Within rev-vdW-DF2, an adsorption layer of CHC on the (210) facet of TiSi (silicon termination, cell edges b < c < a) (0.97 nm² cell) (remark: not checked against measurements; the surface itself rearranges) is found to have an E_form per adsorbate (mean, 6.2 nm⁻², reference states CH4(g), H2(g)) of 3.12 eV, an E_form per adsorbate (mean, 7.2 nm⁻², reference states CH4(g), H2(g)) of 3.23 eV and an E_form per adsorbate (mean, 9.2 nm⁻², reference states CH4(g), H2(g)) of 3.42 eV.
gaseous W(PF3) (name: (trifluorophosphine)tungsten) was studied in ωB97M-V//ωB97X-D3(BJ) (remark: not checked against measurements; a ground state's spin is unsure), where its vertical electron affinity (VEA) equals 1.25 eV and its AEA equals 1.57 eV.
SiH2(OSiH3)⁻ formation by electron attachment to gas-phase (SiH3)2O with loss of a neutral hydrogen atom was studied in ωB97M-V//ωB97X-D3(BJ) (remark: not checked against measurements), where its thermochemical threshold at 0 K equals 2.40 eV.
F_{i} diffusion in TiAl3 (titanium trialuminide) (I4/mmm, #139) was studied in PBEsol on rescaled r2SCAN geometries (remark: not checked against measurements), where its Em (3D diffusion, without ZPE) equals 0.60 eV and its 3D diffusion barrier with r2SCAN zero-point correction equals 0.59 eV.